Within HSE06, La3Bi2Se (Immm) is found to have a theoretical band gap Eg of 0.00 eV.
KLaS2 (P63/mmc) was studied in PBEsol, where its directionally averaged hole effective mass (harmonic mean) equals 1.508 m_e, its Hill-averaged shear modulus GH equals 22.59 GPa, its VRH Young's modulus equals 56.99 GPa, its C11 equals 81.31 GPa and its C12 equals 27.96 GPa.
AlBS4Zn (I-4, no. 82) was studied in PET-OMAD-S (machine-learned potential), where its bulk modulus equals 64 GPa.
Cl2Lu2Pb (R-3m, no. 166) was studied in r²SCAN+D3(BJ) (remark: without LO-TO splitting), where its highest optical phonon frequency at Γ equals 207 cm-1.